crystal  case  functional  remark  mean energy of segregation per antisite defect from a substitutional lattice site in bulk MoSi2 (negative if exothermic) [eV]
Si substituting for Mo at the asymmetric 60° grain boundary (-9 3 4)/(-5 -1 20) in C11b MoSi2  areal antisite concentration of 3.32 nm⁻², lowest-energy geometry obtained  RPBE  not checked against measurements; a lower structure may exist  -3.35